Calculated properties

Compound	Space group	Case	experiment	Method	Remark	Result
Mg2Zn2S3Se	Pm	+0.8% uniaxial strain along [010]	-	DFT-r2SCAN	-	static dielectric constant ε0 7.6
Hf2S2SeTe	P3m1	-	-	r²SCAN+rVV10	-	enthalpy of formation -1.56 eV/atom
Cs2KZrOH5	I4mm	[100] axis strained uniaxially by -1%	-	DFT-PBEsol	without LO-TO splitting	ω_max(Γ) 1452 cm^-1
SrMoS4	I41/a	-	-	DFT-PBEsol	-	enthalpy of formation -0.93 eV/atom
ZnGa2Te4	P-42m	lattice fixed to that of ZnAl2Te4	unstrained ZnGa2Te4 (defect chalcopyrite, I-4): band gap 1.35 eV (298 K, structure assignment uncertain)	DFT-PBEsol	-	calculated lowest direct band-gap energy E_dir 0.646 eV
anti-CdI2-type Ti2O	P-3m1	+2% uniaxial strain along [1-100]	-	DFT-PBEsol	without LO-TO splitting	ω_max(Γ) 500 cm^-1
ZrMoN	Pmn21	-	-	DFT-r2SCAN	-	calculated bandgap 0.00 eV
RbCsAg3AuP2	Cm	-	-	TM	doubtful	conduction-band effective mass 0.24 m_0
BaMg3O4	Cmmm	-	-	DFT-PBEsol	-	frequency of the lowest Γ-point optical mode (negative values denote imaginary frequencies) -126.3 cm^-1; mean electronic dielectric constant ε∞ 4.008; zero-frequency electronic refractive index (directional average) 2.002
ordered Cd0.25Zn0.75Se	P-4m2	-	-	CHGNet 0.3.0 (machine-learned potential)	-	frequency of the lowest Γ-point optical mode (negative values denote imaginary frequencies) 32.27 cm^-1
BaCaAuAg	F-43m	-	-	DFT-PBEsol	-	intrinsic resistivity at 300 K 31.4 μΩ-cm
KSnBrI2	P21/m	-	-	r²SCAN+rVV10	-	conduction-band effective mass 0.66 m_0
Hf4PtPd	P4/mmm	[001] axis strained uniaxially by -2.4%	-	DFT-HSE06	-	volume per atom 19.3 Å3/atom
LuMo5	P4/mmm	-	-	DFT-r2SCAN	-	volume per atom 17.0 Å3/atom
HfNbV4	F-43m	-	-	DFT-HSE06	-	frequency of the lowest Γ-point optical mode (negative values denote imaginary frequencies) 93.95 cm^-1
SnGe2SiS8	P-4	-	-	DFT-PBEsol	-	frequency of the lowest Γ-point optical mode (negative values denote imaginary frequencies) 58.00 cm^-1; mean electronic dielectric constant ε∞ 5.987; zero-frequency electronic refractive index (directional average) 2.447; ne − no 0.080